First-principles data

Calculations on the reaction Te-O + HF → Te-F + H-O of one molecule with one Te-O bond in non-crystalline TeO2 (at one 1.89 Å bond picked for a low transition state, with the attacked Te bonded to 4 O, and the leaving O to 2 Te at an angle of 107° to the bond, in the product) with r2SCAN+rVV10 (remark: a learned potential made the glass) yield a distance of the departing oxygen atom from the attacked tellurium atom of 3.44 Å, an interatomic distance from the attacked Te center to the F of the reacting molecule of 2.01 Å, a F(molecule)–H(transferred) distance of 2.78 Å and an O(leaving)–H(transferred) distance of 0.98 Å.